Simulation summary

Compound  Method  Remark  Result
Ti(C6H6)2* → Ti(C6H6)* + C6H6* on Si-terminated C54-TiSi2(111)  harmonic transition-state theory on optB88-vdW//rev-vdW-DF2  the same calculation in rev-vdW-DF2 missed its lab check on barriers; the saddle is mainly another motion than the bond's breaking  200 °C forward rate constant, log10(k/s⁻¹) 5.7; 300 °C forward rate constant, log10(k/s⁻¹) 7.0; 400 °C forward rate constant, log10(k/s⁻¹) 8.0; log10 kb (s⁻¹ per site, unit coverages) at 300 °C -7.5; log10 of the reactive sticking coefficient at 300 °C -0.9
surface reaction SiH4(ads) + Cl(ads) → SiH3(ads) + HCl(ads) on Si-terminated hexagonal MoSi2(10-11)  harmonic transition-state theory on RPBE//rev-vdW-DF2  -  lg(kf/s⁻¹) at 200 °C, site-normalised, unit coverages -5.1; lg(kf/s⁻¹) at 300 °C, site-normalised, unit coverages -2.1; lg(kf/s⁻¹) at 400 °C, site-normalised, unit coverages 0.0; log10 kb (s⁻¹ per site, unit coverages) at 300 °C 2.2